{"formula": "TiNbCSi", "sg": "R3m", "xc": "PET-OMAD-S (machine-learned potential)", "lowest optical phonon at the zone centre (negative if imaginary) [cm⁻¹]": 160.0}
{"formula": "GaB5N3P3", "sg": "Amm2", "xc": "PBE+D3(BJ)", "lowest optical phonon at the zone centre (negative if imaginary) [cm⁻¹]": -209.6}
{"formula": "Sr2ZrSnO6", "sg": "Pmm2", "xc": "SevenNet-l3i5 (machine-learned potential)", "lowest optical phonon at the zone centre (negative if imaginary) [cm⁻¹]": 24.78}
{"formula": "ordered Ge0.2Si0.8C", "sg": "R3m", "xc": "PET-OMat-S (machine-learned potential)", "lowest optical phonon at the zone centre (negative if imaginary) [cm⁻¹]": 131.3}
{"formula": "high quartz (SiO2)", "case": "+4.5% biaxial strain in the (0001) plane", "xc": "non-SCC DFTB (tight binding)", "lowest optical phonon at the zone centre (negative if imaginary) [cm⁻¹]": 66.31}
{"formula": "Cu3PS2Se2", "sg": "C2", "case": "+6.75% shear strain between [100] and [010]", "xc": "PBEsol", "lowest optical phonon at the zone centre (negative if imaginary) [cm⁻¹]": 56.08}
{"formula": "InAlPSb", "sg": "P3m1", "xc": "PET-OMat-S (machine-learned potential)", "lowest optical phonon at the zone centre (negative if imaginary) [cm⁻¹]": 47.91}
{"formula": "Cu2GaAlO4", "sg": "P-3m1", "case": "+2.4% biaxial strain in the (0001) plane, other dimensions held", "xc": "PBEsol", "lowest optical phonon at the zone centre (negative if imaginary) [cm⁻¹]": 66.10, "mean electronic relative permittivity": 5.668}
{"formula": "NaZnAs", "sg": "P4/nmm", "case": "+0.75% biaxial strain in the (001) plane", "xc": "PBE", "lowest optical phonon at the zone centre (negative if imaginary) [cm⁻¹]": 52.88}
{"formula": "2H-SiC", "sg": "P63mc", "case": "+0.75% biaxial strain in the (0001) plane", "xc": "LDA", "lowest optical phonon at the zone centre (negative if imaginary) [cm⁻¹]": 261.1}
{"formula": "Ge2SnTiO6", "sg": "P4/mmm", "xc": "PBE", "lowest optical phonon at the zone centre (negative if imaginary) [cm⁻¹]": -256.9}
{"formula": "zinc-blende Si0.5Ge0.5", "case": "+3.6% biaxial strain in the (110) plane, other dimensions held", "xc": "PBEsol", "lowest optical phonon at the zone centre (negative if imaginary) [cm⁻¹]": 370.4}
{"formula": "Zr2PdNi", "sg": "P4/mmm", "xc": "PET-OMat-S (machine-learned potential)", "lowest optical phonon at the zone centre (negative if imaginary) [cm⁻¹]": 38.44}
{"formula": "In2GaAlSe6", "sg": "R3", "xc": "MACE-MPA-0 (machine-learned potential)", "lowest optical phonon at the zone centre (negative if imaginary) [cm⁻¹]": 38.90}
{"formula": "Mg2ZrSiO6", "sg": "R3", "xc": "MACE-MPA-0 (machine-learned potential)", "lowest optical phonon at the zone centre (negative if imaginary) [cm⁻¹]": 193.4}
{"formula": "Mg2Cd2SeTe3", "sg": "C2", "xc": "PBEsol", "lowest optical phonon at the zone centre (negative if imaginary) [cm⁻¹]": 41.40, "mean electronic relative permittivity": 6.740, "long-wavelength refractive index (mean over directions)": 2.596}
{"formula": "BiSbSe2Te", "sg": "R3m", "case": "+1.2% biaxial strain in the (0001) plane", "xc": "PBE+D3(BJ)", "lowest optical phonon at the zone centre (negative if imaginary) [cm⁻¹]": 48.93}
{"formula": "InGaSb2", "sg": "P3m1", "case": "at 0.5 GPa", "xc": "LDA", "lowest optical phonon at the zone centre (negative if imaginary) [cm⁻¹]": 31.46}
{"formula": "Mg5S2Se2Te", "sg": "I-4m2", "xc": "PET-OMat-S (machine-learned potential)", "lowest optical phonon at the zone centre (negative if imaginary) [cm⁻¹]": 46.49}
{"formula": "Cd2MgSe3", "sg": "I-4m2", "xc": "PET-OMAD-S (machine-learned potential)", "lowest optical phonon at the zone centre (negative if imaginary) [cm⁻¹]": 39.01}
{"formula": "CoAl3", "sg": "P4/mmm", "case": "+1.6% biaxial strain in the (001) plane", "xc": "MEAM (force field)", "lowest optical phonon at the zone centre (negative if imaginary) [cm⁻¹]": 127.1}
{"formula": "KMgSb", "sg": "P4/nmm", "case": "-1% biaxial strain in the (001) plane", "xc": "PET-OMat-S (machine-learned potential)", "lowest optical phonon at the zone centre (negative if imaginary) [cm⁻¹]": 73.50}
{"formula": "zircon-type ScPO4", "sg": "I41/amd", "case": "+1.5% uniaxial strain along [110], other dimensions held", "xc": "PBEsol", "lowest optical phonon at the zone centre (negative if imaginary) [cm⁻¹]": 125.5, "mean electronic relative permittivity": 3.831, "long-wavelength refractive index (mean over directions)": 1.957}
{"formula": "wurtzite MgTe", "case": "+2.4% biaxial strain in the (0001) plane, other dimensions held", "xc": "PBEsol", "lowest optical phonon at the zone centre (negative if imaginary) [cm⁻¹]": 40.08, "mean electronic relative permittivity": 5.572, "long-wavelength refractive index (mean over directions)": 2.360, "birefringence (extraordinary less ordinary index)": 0.025}
{"formula": "BaHF", "sg": "F-43m", "xc": "LDA", "lowest optical phonon at the zone centre (negative if imaginary) [cm⁻¹]": 196.8, "mean electronic relative permittivity": 3.031, "long-wavelength refractive index (mean over directions)": 1.741, "birefringence (extraordinary less ordinary index)": 0.000}
{"formula": "YScN2", "sg": "P-3m1", "xc": "PBEsol", "lowest optical phonon at the zone centre (negative if imaginary) [cm⁻¹]": 92.55}
{"formula": "LT-TiPtGe", "xc": "PET-OMat-S (machine-learned potential)", "lowest optical phonon at the zone centre (negative if imaginary) [cm⁻¹]": 189.7}
{"formula": "ordered In0.5Ga0.5Te", "case": "sheet", "xc": "PBEsol+D3", "lowest optical phonon at the zone centre (negative if imaginary) [cm⁻¹]": 36.11}
{"formula": "Cd2SeTe", "sg": "P3m1", "case": "+3% biaxial strain in the (0001) plane, other dimensions held", "xc": "PET-OMat-S (machine-learned potential)", "lowest optical phonon at the zone centre (negative if imaginary) [cm⁻¹]": 34.86}
{"formula": "SnPbO2", "sg": "P4mm", "case": "-3% biaxial strain in the (001) plane", "xc": "r²SCAN+rVV10", "lowest optical phonon at the zone centre (negative if imaginary) [cm⁻¹]": 105.4}
{"formula": "alpha-YAl3", "case": "-2.4% biaxial strain in the (0001) plane", "xc": "r2SCAN", "lowest optical phonon at the zone centre (negative if imaginary) [cm⁻¹]": 141.3}
{"formula": "B20 FeSi", "case": "-4.5% uniaxial strain along [111]", "xc": "SevenNet-0 (machine-learned potential)", "lowest optical phonon at the zone centre (negative if imaginary) [cm⁻¹]": 98.97}